Mg5(OH)10·18H2O in P1, triclinic by r2SCAN+rVV10 -> calculated min. direct gap 4.18 eV
CoScN2 in R-3m by r²SCAN -> magnetic moment 0.00 μ_B/atom
LaCl2F in C2/c, monoclinic by r²SCAN -> volume 24.1 Å³ per atom
NaBaBO3 in C2/m, monoclinic by HSE -> magnetic moment 0.00 μ_B/atom
Cr2AsO6 in P312 by r²SCAN -> calculated density 5.38 g cm⁻³, energy of cohesion 4.84 eV per atom, DOS at EF 0.368 per eV per atom
Hf3TiO4 in P-6m2 by r²SCAN -> magnetic moment 0.00 μ_B/atom
LaSeBr in Pbca, orthorhombic by DD-r2SCANH with spin-orbit coupling -> calculated E_gap 3.69 eV
lithium lanthanum titanium oxide LiLaTiO4 in Ama2, orthorhombic by r²SCAN -> energy above the convex hull of competing phases 71 meV per atom